Computed values

scalar-relativistic ωB97M-V predicts that a free pair of neutral carbon and zinc atoms (lowest-energy state found, with respect to the isolated atoms) (remark: not checked against measurements) has an interaction energy (1.5 Å apart) of 1.322 eV, an interaction energy (1.6 Å apart) of 0.202 eV and an interaction energy (1.8 Å apart) of -0.794 eV.
scalar-relativistic CCSD(T) gives a free pair of neutral fluorine and argon atoms (lowest-energy state found, with respect to the isolated atoms) (remark: not checked against measurements) an interaction energy (2.4 Å apart) of 0.075 eV.
scalar-relativistic LDA gives a free pair of neutral aluminum and tellurium atoms (lowest-energy state found, with respect to the isolated atoms) (remark: not checked against measurements) an interaction energy (1.1 Å apart) of 73.50 eV, an interaction energy (1.2 Å apart) of 49.30 eV, an interaction energy (1.3 Å apart) of 33.10 eV, an interaction energy (1.4 Å apart) of 21.77 eV, an interaction energy (1.5 Å apart) of 13.65 eV and an interaction energy (1.6 Å apart) of 7.791 eV.
scalar-relativistic Hartree-Fock gives an isolated pair of neutral C and Kr atoms (lowest electronic state found, relative to the separate atoms) (remark: not checked against measurements) an interaction energy (0.9 Å apart) of 74.60 eV, an interaction energy (1 Å apart) of 47.15 eV, an interaction energy (1.1 Å apart) of 29.94 eV, an interaction energy (1.2 Å apart) of 19.25 eV, an interaction energy (1.3 Å apart) of 12.62 eV and an interaction energy (1.4 Å apart) of 8.482 eV.